First-principles data

DFT-r2SCAN gives an Ir substitutional on Ga (IrGa) in GaAs (gallium monoarsenide) (lowest formation energy configuration for each q) a ΔV_rel (q = +1, EF = EV) of -1.3 Å3, a trace of the relaxation volume tensor for q = +1, EF at the CBM of 16.4 Å3, a lower bound over defect orientations of the formation energy change per unit tensile biaxial strain in the (001) plane, charge +1, Fermi level at VBM of -27 meV/%, an upper bound over defect orientations of the formation energy change per unit tensile biaxial strain in the (001) plane, charge +1, Fermi level at VBM of 23 meV/%, a lowest slope of formation energy vs. tensile strain among defect orientations, uniaxial stress along [110], charge +1, Fermi level at the valence band maximum of -45 meV/% and a max. dE_f/dε over orientations (uniaxial stress ∥ [110], tensile ε > 0, q = +1, EF = E_VBM) of 19 meV/%.
DFT-HSE06 gives a pair made of a Ti substitutional on Si and a S substitutional on C (TiSi–SC) in 4H-carborundum (lowest formation energy configuration for each q) (remark: not checked against measurements) a ΔV_rel (q = +2, EF = EV) of 13.1 Å3, a trace of the relaxation volume tensor for q = +2, EF at the CBM of 13.9 Å3, a formation energy shift per percent of tensile biaxial (001) strain, q = +2, at EF = EV of -553 meV/% and a strain coefficient of the formation energy for uniaxial stress along [100], tension positive, charge state q = +2, EF = VBM of -219 meV/%.
DD-r2SCAN gives Te on As's site in zinc-blende AlAs (F-43m) (in its lowest form at each charge) (remark: not checked against measurements) a ΔV_rel (q = +1, EF = EV) of 11.3 Å3, a trace of the relaxation volume tensor for q = +1, EF at the CBM of 8.4 Å3, a formation energy shift per percent of tensile biaxial (001) strain, q = +1, at EF = EV of -58 meV/% and a strain coefficient of the formation energy for uniaxial stress along [110], tension positive, charge state q = +1, EF = VBM of -28 meV/%.
DFT-HSE06 gives a pair made of a Li interstitial and a Zn substitutional on Ga (Li_{i}–Zn_{Ga}) in β-gallia (lowest formation energy configuration for each q) (remark: not checked against measurements) an Ω_rel at q = 0 of 8.7 Å3, a dE_f/dε for biaxial strain in the (001) plane, tension positive, q = 0 of -194 meV/% and a ∂E_form/∂ε for [100] uniaxial loading with free lateral relaxation, tensile strain positive, charge 0 of -113 meV/%.